Calculated properties

Within PBEsol on r²SCAN+rVV10 geometries, a freestanding (010)-oriented ZrO2 thin film 6 cation layers thick, cut from the ferroelectric orthorhombic Pca2_1 phase (polar axis c, with 2 × (O replaced by NH) on each face per 27 Å² cell) (remark: not checked against measurements) is found to have a surface energy (mean of both faces, relative to the crystal and free NH3 and H2O at 0 K) of 2.7 J m-2, a relative energy ΔE with the bulk m-phase (P21/c) and isolated NH3 and H2O at 0 K as reference states of 795.1 meV per cation, a ΔE_bulk of the parent phase relative to the m-phase (P21/c) of 52.3 meV per cation and a surface functionalization energy per O replaced by NH (from the bare film, reactant NH3, byproduct H2O, negative if downhill) of 0.798 eV.